Simulation summary

Calculations on L1₁-ordered PtCu (ε_biax = +3% in the (11-20) plane) with PET-OMAD-S (machine-learned potential) (remark: without LO-TO splitting) yield a highest-frequency Γ mode without LO–TO splitting of 207 1/cm.
With PET-OMAD-S (machine-learned potential), we obtain for Au1 In2 Pd2 Sb1 in R-3m (remark: without LO-TO splitting) a highest-frequency Γ mode without LO–TO splitting of 181 1/cm.
With r2SCAN, we obtain for Ni8 Re1 in I4/mmm (remark: without LO-TO splitting) a highest-frequency Γ mode without LO–TO splitting of 299 1/cm.
With PBEsol, we obtain for BaGaN in P4/nmm (remark: without LO-TO splitting) a highest-frequency Γ mode without LO–TO splitting of 650 1/cm.
With rVV10, we obtain for As2 Se5 Sn1 in P1 (remark: without LO-TO splitting) a highest-frequency Γ mode without LO–TO splitting of 247 1/cm.
Calculations on Cr3 Fe1 Mo2 in R-3m (under uniaxial strain of +1.5% in the [11-20] direction) with r2SCAN (remark: without LO-TO splitting) yield a highest-frequency Γ mode without LO–TO splitting of 374 1/cm.
With HSE06, we obtain for Si4C3Ge in Pmm2 (+2% biaxial strain in the (001) plane, other dimensions held) (remark: without LO-TO splitting) a highest-frequency Γ mode without LO–TO splitting of 764 1/cm.
Calculations on In2 N4 Sc1 Y1 in P4mm (+2% biaxial (001) strain at constant perpendicular cell length) with r2SCAN (remark: without LO-TO splitting) yield a highest-frequency Γ mode without LO–TO splitting of 614 1/cm.
With SevenNet-0 (machine-learned potential), we obtain for Co4 Ge3 Si1 V4 in P-43m (under 8 GPa) (remark: without LO-TO splitting) a highest-frequency Γ mode without LO–TO splitting of 336 1/cm.
With PET-MAD-S 1.6 (machine-learned potential), we obtain for In1 Lu1 Se2 in R3m (+1% biaxial (0001) strain at constant perpendicular cell length) (remark: without LO-TO splitting) a highest-frequency Γ mode without LO–TO splitting of 164 1/cm.
With r2SCAN, we obtain for C1 Ge5 in P21 (under uniaxial strain of +1.5% in the [010] direction) (remark: without LO-TO splitting) a highest-frequency Γ mode without LO–TO splitting of 547 1/cm.
Calculations on SrEuIr4Ge4 in Cmmm with PBEsol (remark: without LO-TO splitting) yield a highest-frequency Γ mode without LO–TO splitting of 263 1/cm.
Calculations on Al1 Rb1 Si1 in P-6m2 with GAM (remark: without LO-TO splitting) yield a highest-frequency Γ mode without LO–TO splitting of 436 1/cm.
Calculations on Ag3 Na1 Se4 Zr1 in P-43m (ε_biax = +1% in the (111) plane) with r2SCAN (remark: without LO-TO splitting) yield a highest-frequency Γ mode without LO–TO splitting of 268 1/cm.
Calculations on Ga1 N1 O2 Zn2 in Cmc21 with PBEsol (remark: without LO-TO splitting) yield a highest-frequency Γ mode without LO–TO splitting of 702 1/cm.
Calculations on Al4 As1 S3 in I4/mmm (under uniaxial strain of +1.2% in the [001] direction) with HSE06 (remark: without LO-TO splitting) yield a highest-frequency Γ mode without LO–TO splitting of 294 1/cm.
Calculations on As1 Cl1 Mg1 Sr1 in R3m with PBEsol (remark: without LO-TO splitting) yield a highest-frequency Γ mode without LO–TO splitting of 268 1/cm.
Calculations on As2 Ga3 N1 in P3m1 with PBEsol (remark: without LO-TO splitting) yield a highest-frequency Γ mode without LO–TO splitting of 566 1/cm.
Calculations on As3 Ga3 In1 P1 in Pmm2 with PBEsol (remark: without LO-TO splitting) yield a highest-frequency Γ mode without LO–TO splitting of 339 1/cm.
With r2SCAN, we obtain for Cu4ZnAl in C2/m (-1.5% biaxial strain in the (100) plane) (remark: doubtful: it relaxed to a cell whose proportions differ from the given one's by over 8%; without LO-TO splitting) a highest-frequency Γ mode without LO–TO splitting of 327 1/cm.
Calculations on ordered AlP0.5Sb0.5 in R3m with PBEsol (remark: without LO-TO splitting) yield a highest-frequency Γ mode without LO–TO splitting of 413 1/cm.
With rVV10, we obtain for Bi3 In1 S6 in R3m (+4.5% biaxial (0001) strain at constant perpendicular cell length) (remark: without LO-TO splitting) a highest-frequency Γ mode without LO–TO splitting of 227 1/cm.
With r2SCAN+D4, we obtain for Ba2 F2 O1 Se2 Zn2 in I4/mmm (remark: without LO-TO splitting) a highest-frequency Γ mode without LO–TO splitting of 346 1/cm.
Calculations on HfZrPt2Ga4 in Amm2 with HSE06 (remark: without LO-TO splitting) yield a highest-frequency Γ mode without LO–TO splitting of 255 1/cm.
With PBEsol, we obtain for Ag1 Hf2 Pd3 in P4mm (under uniaxial strain of +1% in the [001] direction, other dimensions fixed) (remark: without LO-TO splitting) a highest-frequency Γ mode without LO–TO splitting of 182 1/cm.
Calculations on Al4 Pt1 in R-3m with HISS (remark: without LO-TO splitting) yield a highest-frequency Γ mode without LO–TO splitting of 391 1/cm.
Calculations on Cl4 Fr2 Pb1 in I4/mmm with PBEsol (remark: without LO-TO splitting) yield a highest-frequency Γ mode without LO–TO splitting of 195 1/cm.
Calculations on Ta2NbSnS8 in Pmm2 with rVV10 (remark: without LO-TO splitting) yield a highest-frequency Γ mode without LO–TO splitting of 371 1/cm.
Calculations on Hg2 Mg2 S5 Zn1 in R3m (ε_biax = -2.25% in the (11-20) plane) with HSE06 (remark: without LO-TO splitting) yield a highest-frequency Γ mode without LO–TO splitting of 404 1/cm.
Calculations on TaSi2 (tantalum disilicide) in Cmcm (using the HfSi2 cell parameters) with CHGNet 0.3.0 (machine-learned potential) (remark: without LO-TO splitting) yield a highest-frequency Γ mode without LO–TO splitting of 379 1/cm.
With rVV10, we obtain for Ga2 Se2 Te1 in R3m (remark: without LO-TO splitting) a highest-frequency Γ mode without LO–TO splitting of 211 1/cm.
With r2SCAN, we obtain for zinc-blende AlP in F-43m (+3% biaxial strain in the (111) plane) (remark: without LO-TO splitting) a highest-frequency Γ mode without LO–TO splitting of 428 1/cm. In the lab, unstrained AlP (zincblende, F-43m) shows a zone-centre TO phonon of 54.5 meV.